PET-OMAD-S (machine-learned potential) predicts that CaY2Zn2 in P4/mbm has a lowest zone-centre optic mode frequency (negative when imaginary) of 62.50 1/cm.
MS1 predicts that C substituting for Se in zinc-blende BeSe in F-43m (1 in 27) (remark: doubtful: the moment doesn't fit the electron count, so bands are partly filled on this k-mesh) has a total magnetic moment per cell of 1.184 μ_B and a largest local spin magnetic moment μ_spin of 0.259 μ_B.
DFT-HSE06 gives the (101) FeIr3Ga2 surface in P4/mmm (8.5 Å film) a magnetization M of 0.7 μB/atom.
r2SCAN-L predicts that Cu_Ir in RuIrNi2Al4 in R-3m (1 in 4) (remark: doubtful: it includes the strain energy of another functional's geometry) has a substitution energy of 1.3 eV.
DFT-PBEsol gives the (001) surface of Li2AuSn2 in I41/amd (19.6 Å film) a surface energy per unit area of 1.0 J m⁻².
DFT-r2SCAN gives neutral Va_Ti in Ti3Sn in Pm-3n (32-atom cell, Sn-rich) a formation energy of 1.2 eV.
WC gives a neutral K interstitial in KTiPSe5 in P-1 (32-atom cell) a total magnetic moment per cell of 1 μ_B and a largest local spin magnetic moment μ_spin of 0.433 μ_B.
optB88-vdW gives LaAlGe in P6_3/mmc a D(E) averaged from about 0.4 eV below to about 0.4 eV above E_F of 0.369 states/eV per atom.
DFT-HSE06 gives ordered Cu2Si0.5Ge0.5Te3 in Cm a computed VBM–CBM gap of 0.0 eV.
MS-PBEl predicts that a (010) film of Pt5In (about 8 Å thick ({110} on the underlying cubic axes)) has a workfunction of 5.1 eV.
DFT-HSE06 predicts that Ga_Al in CaScAu4Al2 in R-3m (1 in 8) has a D(E) averaged from about 0.4 eV below to about 0.4 eV above E_F of 0.332 states/eV per atom.
DFT-r2SCAN gives the (001) surface of SnGe2 in Cmcm (6.9 Å film, hydrogen-capped) a computed VBM–CBM gap of 0.0 eV.
mBEEF gives HfCrFeAl in F-43m (remark: doubtful) a hole effective mass (harmonic mean over directions) of 0.534 m0 and a largest local spin magnetic moment μ_spin of 3.368 μ_B.
DFT-HSE06 gives BeZnCd8S4Te6 in Pm a mass per unit volume of 5.307 g/cc, an average nearest-neighbour interatomic distance of 2.557 Å, a lattice constant a of 7.534 Å, a b of 4.348 Å, a unit-cell parameter c of 18.02 Å and a β (conventional cell) of 98.08 °.
WC gives ordered Al0.25Ga0.75P0.5As0.5 in I4/mmm a D(E) averaged from about 0.4 eV below to about 0.4 eV above E_F of 0.464 states/eV per atom.
r2SCAN+D3(BJ)-ATM gives P_S (site 2 of 2) in ordered Cd0.5Zn0.5S0.75Se0.25 in Amm2 (1 in 12) a computed widest band gap in the vicinity of the Fermi level of 1.610 eV and a computed HOMO-LUMO gap of 0.000 eV.